Calculated properties

[r²SCAN+rVV10] gadolinium- and gallium-doped Pca2_1 Hf0.5Zr0.5O2 with the two dopants on 3.12% and 3.12% of the cation sites respectively and 1.56% of the O sites vacant for charge compensation, zero stress, single Hf15Zr15GdGaO63 SQS, single domain, axis 1 ∥ long axis, axis 3 ∥ P (fluorite reference): clamped-ion piezoelectric constant e33 = 0.60 C/m², internal-relaxation part of the piezoelectric stress coefficient e33 = -1.87 C/m², unrelaxed-ion elastic constant C33 = 439 GPa
[r²SCAN+rVV10] (Ca, Si)-codoped w-AlN with Ca on 8.33% and Si on 8.33% of cation sites, no applied stress, one SQS realization with cell contents Al40Ca4Si4N48, uniformly poled (one domain): clamped-ion piezoelectric constant e33 = -0.44 C/m², internal-relaxation part of the piezoelectric stress coefficient e33 = 1.96 C/m², unrelaxed-ion elastic constant C33 = 450 GPa
[r²SCAN+rVV10] wurtzite GaN containing 16.7 at.% antimony relative to total cations, no applied stress, one SQS realization with cell contents Ga40Sb8N48, uniformly poled (one domain) (remark: the gap is narrow, which makes responses unsure): clamped-ion piezoelectric constant e33 = -0.99 C/m², internal-relaxation part of the piezoelectric stress coefficient e33 = 1.18 C/m², unrelaxed-ion elastic constant C33 = 395 GPa
[r²SCAN+rVV10] wurtzite AlN containing 8.33 at.% lanthanum relative to total cations, film orientation (0001), -3% biaxial strain, single quasi-random Al44La4N48 supercell, mono-domain: clamped-ion piezoelectric constant e33 = -0.68 C/m², internal-relaxation part of the piezoelectric stress coefficient e33 = 1.70 C/m², unrelaxed-ion elastic constant C33 = 481 GPa
[r²SCAN+rVV10] polar o-Hf0.5Zr0.5O2 with 3.12% of the cations replaced by Ti, zero stress, single Zr16Hf15TiO64 SQS, single domain, axis 1 ∥ long axis, axis 3 ∥ P (fluorite reference): clamped-ion piezoelectric constant e33 = 0.65 C/m², internal-relaxation part of the piezoelectric stress coefficient e33 = -2.30 C/m², unrelaxed-ion elastic constant C33 = 439 GPa
[r²SCAN+rVV10] (Zn, Hf)-codoped w-AlN with Zn on 16.7% and Hf on 16.7% of cation sites, film orientation (0001), +2% biaxial strain, single quasi-random Al32Zn8Hf8N48 supercell, mono-domain: clamped-ion piezoelectric constant e33 = -0.46 C/m², internal-relaxation part of the piezoelectric stress coefficient e33 = 3.18 C/m², unrelaxed-ion elastic constant C33 = 388 GPa
[r²SCAN+rVV10] wurtzite Ga0.75Sc0.25N containing 25 at.% aluminum relative to total cations, no applied stress, one SQS realization with cell contents Ga24Sc12Al12N48, uniformly poled (one domain): clamped-ion piezoelectric constant e33 = -0.77 C/m², internal-relaxation part of the piezoelectric stress coefficient e33 = 2.52 C/m², unrelaxed-ion elastic constant C33 = 386 GPa
[r²SCAN+rVV10] wurtzite AlN with Mg on 8.33% of the cation sites and Zr on 8.33% of the cation sites, (0001) film at +1% biaxial strain, one quasi-random Al40Mg4Zr4N48 cell, single domain: clamped-ion piezoelectric constant e33 = -0.40 C/m², internal-relaxation part of the piezoelectric stress coefficient e33 = 2.56 C/m², unrelaxed-ion elastic constant C33 = 410 GPa
[r²SCAN+rVV10] polar orthorhombic (Pca21) Hf0.5Zr0.5O2 with Bi on 18.8% of the cation sites and compensating vacancies on 4.69% of the O sites, zero stress, single Hf13Zr13Bi6O61 SQS, single domain, axis 1 ∥ long axis, axis 3 ∥ P (fluorite reference): clamped-ion piezoelectric constant e33 = 0.50 C/m², internal-relaxation part of the piezoelectric stress coefficient e33 = -0.65 C/m², unrelaxed-ion elastic constant C33 = 386 GPa
[r²SCAN+rVV10] (Li, Al)-codoped w-ZnO with Li on 16.7% and Al on 16.7% of cation sites, no applied stress, one SQS realization with cell contents Zn32Li8Al8O48, uniformly poled (one domain): clamped-ion piezoelectric constant e33 = -0.49 C/m², internal-relaxation part of the piezoelectric stress coefficient e33 = 1.81 C/m², unrelaxed-ion elastic constant C33 = 319 GPa
[r²SCAN+rVV10] wurtzite GaN with Ca on 16.7% of the cation sites and Ge on 16.7% of the cation sites, stress-free, one quasi-random Ga32Ca8Ge8N48 cell, single domain: clamped-ion piezoelectric constant e33 = -0.76 C/m², internal-relaxation part of the piezoelectric stress coefficient e33 = 1.62 C/m², unrelaxed-ion elastic constant C33 = 390 GPa
[r²SCAN+rVV10] polar orthorhombic (Pca21) ZrO2, (011) film at -3% biaxial strain, single domain, axis 1 the long one and 3 along the polarization as counted from fluorite: clamped-ion piezoelectric constant e33 = 0.68 C/m², internal-relaxation part of the piezoelectric stress coefficient e33 = -2.91 C/m², unrelaxed-ion elastic constant C33 = 456 GPa
[r²SCAN+rVV10] polar orthorhombic (Pca21) Hf0.5Zr0.5O2 with La on 6.25% of the cation sites and Ta on 6.25% of the cation sites, zero stress, single Hf14Zr14La2Ta2O64 SQS, single domain, axis 1 ∥ long axis, axis 3 ∥ P (fluorite reference): clamped-ion piezoelectric constant e33 = 0.64 C/m², internal-relaxation part of the piezoelectric stress coefficient e33 = -2.36 C/m², unrelaxed-ion elastic constant C33 = 430 GPa
[r²SCAN+rVV10] wurtzite Al0.67Sc0.33N with Y on 8.33% of the cation sites, (0001) film at +2% biaxial strain, one quasi-random Al28Sc16Y4N48 cell, single domain: clamped-ion piezoelectric constant e33 = -0.34 C/m², internal-relaxation part of the piezoelectric stress coefficient e33 = 3.66 C/m², unrelaxed-ion elastic constant C33 = 327 GPa
[r²SCAN+rVV10] polar orthorhombic (Pca21) ZrO2 with La on 6.25% of the cation sites and compensating vacancies on 1.56% of the O sites, (111) film, -2% biaxial strain, Zr30La2O63 SQS cell, single domain, axis 1 = long axis, axis 3 ∥ P (fluorite reference): clamped-ion piezoelectric constant e33 = 0.62 C/m², internal-relaxation part of the piezoelectric stress coefficient e33 = -2.66 C/m², unrelaxed-ion elastic constant C33 = 434 GPa
[r²SCAN+rVV10] wurtzite GaN with Mg on 18.8% of the cation sites and compensating vacancies on 6.25% of the N sites, no applied stress, one SQS realization with cell contents Ga39Mg9N45, uniformly poled (one domain): clamped-ion piezoelectric constant e33 = -0.61 C/m², internal-relaxation part of the piezoelectric stress coefficient e33 = 1.55 C/m², unrelaxed-ion elastic constant C33 = 385 GPa
[r²SCAN+rVV10] polar orthorhombic (Pca21) HfO2 with Ca on 6.25% of the cation sites and compensating vacancies on 3.12% of the O sites, (111) film, 0% biaxial strain, Hf30Ca2O62 SQS cell, single domain, axis 1 = long axis, axis 3 ∥ P (fluorite reference): clamped-ion piezoelectric constant e33 = 0.53 C/m², internal-relaxation part of the piezoelectric stress coefficient e33 = -1.68 C/m², unrelaxed-ion elastic constant C33 = 432 GPa
[r²SCAN+rVV10] polar o-ZrO2 with 3.12% of the cations replaced by Te, zero stress, single Zr31TeO64 SQS, single domain, axis 1 ∥ long axis, axis 3 ∥ P (fluorite reference): clamped-ion piezoelectric constant e33 = 0.66 C/m², internal-relaxation part of the piezoelectric stress coefficient e33 = -2.08 C/m², unrelaxed-ion elastic constant C33 = 417 GPa
[r²SCAN+rVV10] polar orthorhombic (Pca21) HfO2 with In on 12.5% of the cation sites and compensating vacancies on 3.12% of the O sites, zero stress, single Hf28In4O62 SQS, single domain, axis 1 ∥ long axis, axis 3 ∥ P (fluorite reference): clamped-ion piezoelectric constant e33 = 0.50 C/m², internal-relaxation part of the piezoelectric stress coefficient e33 = -1.69 C/m², unrelaxed-ion elastic constant C33 = 435 GPa
[r²SCAN+rVV10] polar o-Hf0.5Zr0.5O2 with 6.25% of the cations replaced by Si, (111) film, 0% biaxial strain, Hf15Zr15Si2O64 SQS cell, single domain, axis 1 = long axis, axis 3 ∥ P (fluorite reference): clamped-ion piezoelectric constant e33 = 0.53 C/m², internal-relaxation part of the piezoelectric stress coefficient e33 = -2.19 C/m², unrelaxed-ion elastic constant C33 = 460 GPa
[r²SCAN+rVV10] wurtzite GaN containing 16.7 at.% yttrium relative to total cations, film orientation (0001), -2% biaxial strain, single quasi-random Ga40Y8N48 supercell, mono-domain: clamped-ion piezoelectric constant e33 = -0.96 C/m², internal-relaxation part of the piezoelectric stress coefficient e33 = 1.86 C/m², unrelaxed-ion elastic constant C33 = 414 GPa
[r²SCAN+rVV10] (Ca, Zr)-codoped w-AlN with Ca on 8.33% and Zr on 8.33% of cation sites, no applied stress, one SQS realization with cell contents Al40Ca4Zr4N48, uniformly poled (one domain): clamped-ion piezoelectric constant e33 = -0.48 C/m², internal-relaxation part of the piezoelectric stress coefficient e33 = 2.22 C/m², unrelaxed-ion elastic constant C33 = 416 GPa
[r²SCAN+rVV10] polar orthorhombic (Pca21) Hf0.5Zr0.5O2 with La on 12.5% of the cation sites and Nb on 12.5% of the cation sites, zero stress, single Hf12Zr12La4Nb4O64 SQS, single domain, axis 1 ∥ long axis, axis 3 ∥ P (fluorite reference) (remark: linear only in small strains): clamped-ion piezoelectric constant e33 = 0.63 C/m², internal-relaxation part of the piezoelectric stress coefficient e33 = -4.41 C/m², unrelaxed-ion elastic constant C33 = 415 GPa
[r²SCAN+rVV10] polar orthorhombic (Pca21) ZrO2 with Ba on 3.12% of the cation sites and compensating vacancies on 1.56% of the O sites, (111) film, +3% biaxial strain, Zr31BaO63 SQS cell, single domain, axis 1 = long axis, axis 3 ∥ P (fluorite reference): clamped-ion piezoelectric constant e33 = 0.58 C/m², internal-relaxation part of the piezoelectric stress coefficient e33 = -2.44 C/m², unrelaxed-ion elastic constant C33 = 393 GPa
[r²SCAN+rVV10] Ga0.75Sc0.25N (wurtzite, compensated vacancies, cation sites 2.08% vacant, N sites 2.08% vacant), no applied stress, one SQS realization with cell contents Ga35Sc12N47, uniformly poled (one domain): clamped-ion piezoelectric constant e33 = -0.82 C/m², internal-relaxation part of the piezoelectric stress coefficient e33 = 2.22 C/m², unrelaxed-ion elastic constant C33 = 369 GPa
[r²SCAN+rVV10] polar orthorhombic (Pca21) Hf0.5Zr0.5O2 with Ba on 6.25% of the cation sites and compensating vacancies on 3.12% of the O sites, (001) film, +2% biaxial strain, Hf15Zr15Ba2O62 SQS cell, single domain, axis 1 = long axis, axis 3 ∥ P (fluorite reference): clamped-ion piezoelectric constant e33 = 0.52 C/m², internal-relaxation part of the piezoelectric stress coefficient e33 = -2.68 C/m², unrelaxed-ion elastic constant C33 = 392 GPa
[r²SCAN+rVV10] wurtzite Zn0.67Mg0.33O with Al on 12.5% of the cation sites and compensating vacancies on 6.25% of the cation sites, stress-free, one quasi-random Zn23Mg16Al6O48 cell, single domain: clamped-ion piezoelectric constant e33 = -0.37 C/m², internal-relaxation part of the piezoelectric stress coefficient e33 = 2.01 C/m², unrelaxed-ion elastic constant C33 = 295 GPa
[r²SCAN+rVV10] w-AlN with 25% B on the cation sublattice, ordered as complete columns parallel to c, Al36B12N48 periodic cell, no epitaxial constraint, relaxed lattice, free of domain walls: clamped-ion piezoelectric constant e33 = -0.46 C/m², internal-relaxation part of the piezoelectric stress coefficient e33 = 1.67 C/m², unrelaxed-ion elastic constant C33 = 533 GPa
[r²SCAN+rVV10] wurtzite ZnO with In on 12.5% of the cation sites and compensating vacancies on 6.25% of the cation sites, stress-free, one quasi-random Zn39In6O48 cell, single domain: clamped-ion piezoelectric constant e33 = -0.51 C/m², internal-relaxation part of the piezoelectric stress coefficient e33 = 2.01 C/m², unrelaxed-ion elastic constant C33 = 287 GPa
[r²SCAN+rVV10] wurtzite AlN with Mg on 16.7% of the cation sites and Ge on 16.7% of the cation sites, stress-free, one quasi-random Al32Mg8Ge8N48 cell, single domain: clamped-ion piezoelectric constant e33 = -0.46 C/m², internal-relaxation part of the piezoelectric stress coefficient e33 = 1.80 C/m², unrelaxed-ion elastic constant C33 = 448 GPa
[r²SCAN+rVV10] polar orthorhombic (Pca21) HfO2 with Bi on 12.5% of the cation sites and compensating vacancies on 3.12% of the O sites, stress-free, one quasi-random Hf28Bi4O62 cell, single domain, axis 1 the long one and 3 along the polarization as counted from fluorite: clamped-ion piezoelectric constant e33 = 0.61 C/m², internal-relaxation part of the piezoelectric stress coefficient e33 = -2.05 C/m², unrelaxed-ion elastic constant C33 = 415 GPa
[r²SCAN+rVV10] (Be, Si)-codoped w-AlN with Be on 25% and Si on 25% of cation sites, no applied stress, one SQS realization with cell contents Al24Be12Si12N48, uniformly poled (one domain): clamped-ion piezoelectric constant e33 = -0.53 C/m², internal-relaxation part of the piezoelectric stress coefficient e33 = 1.63 C/m², unrelaxed-ion elastic constant C33 = 534 GPa